Ga2Al3N5 (gallium aluminum nitride) (C2/m) by DFT-PBEsol (remark: without LO-TO splitting) -> ω_max(Γ) 658 cm⁻¹
Ca2CoNiN2 (calcium cobalt nickel nitride) (Pmmm), neutral He interstitial (He_i), 24 atoms per supercell by DFT-PBEsol (remark: doubtful) -> spin polarization near the Fermi level 0.50 %, total magnetic moment per cell 0.716 Bohr magnetons, largest on-site spin moment 0.974 Bohr magnetons
Nb3Te4 (niobium telluride) (P63/m), substitutional vanadium impurity at the Nb site, substitution level 1/12 by BEEF-vdW (remark: doubtful: it includes the strain energy of another functional's geometry) -> substitutional energy 0.51 eV
Y2SiS (I41/amd) by DFT-HSE06 -> B0 78 GPa
Cs3CoH6 (Fm-3m), neutral Cs vacancy (6-fold site), 30-atom cell by DFT-r2SCAN -> average outward displacement of the defect's nearest neighbors 0.029 angstrom, maximum host-atom displacement 0.166 angstrom
Ba3NF3 (P21/m), (010) surface plane, 10.0 Å thick by HISS -> theoretical VBM–CBM gap 1.81 eV
SrMgCuF8 (strontium magnesium copper fluoride) (Cm) by DFT-PBEsol -> density ρ 3.635 g/cm³, average nearest-neighbour interatomic distance 1.927 angstrom, lattice parameter along the a axis 9.310 angstrom, unit cell dimension b 7.358 angstrom, unit-cell parameter c 4.595 angstrom, cell angle beta (conventional cell) 108.1 deg
V2Pt9Zn (P4/mmm), neutral Pt vacancy (site 1 of 4), 48-atom cell, from the pure elements by r2SCAN+D3(BJ)-ATM (remark: doubtful: it includes the strain energy of another functional's geometry) -> E_form 1.59 eV